Computed values

According to r2SCAN meta-GGA, an O atom (bonded to 2 In and 1 Ga; 3.30 Å from the defect) at interstitial H (charge -1; as H on metal; nearest metals Ga at 1.6 Å, Ga at 2.9 Å, In at 3.0 Å, Zn at 3.5 Å and Ga at 3.5 Å) in amorphous In-Ga-Zn-O (In:Ga:Zn = 3:2:1) (remark: not checked against measurements; a learned potential made the glass; usually not the lowest form at this charge; without the cell's charged background, about 0.2 eV higher per unit of positive charge; with the core hole its sign may differ) has an initial-state O 1s binding-energy shift (relative to its element's mean in the defect-free film) of 0.14 eV and an initial-state O 1s binding-energy shift (relative to the same atom without the defect) of -0.06 eV.
According to r2SCAN meta-GGA, an O atom (bonded to 1 In and 2 Ga; 3.20 Å from the defect) at interstitial H (charge -1; as a hydroxyl; nearest metals Ga at 2.4 Å, In at 2.4 Å, Ga at 2.5 Å, Zn at 2.6 Å and Ga at 2.7 Å) in amorphous In-Ga-Zn-O (In:Ga:Zn = 1:4:1) (remark: not checked against measurements; a learned potential made the glass; metals trap two of the electrons, and in HSE06 such forms are almost never as stable as charge +1; without the cell's charged background, about 0.2 eV higher per unit of positive charge; with the core hole its sign may differ) has an initial-state O 1s binding-energy shift (relative to its element's mean in the defect-free film) of -0.14 eV and an initial-state O 1s binding-energy shift (relative to the same atom without the defect) of -0.06 eV.